With VASP (HSE06 single points, Freysoldt), we obtain for the Y–vacancy pair in polar HfO2 (four-coordinated vacancy site, Δμ(O) = −2 eV) (remark: Fermi level 2 eV below the conduction edge) an E^f of 3.28 eV.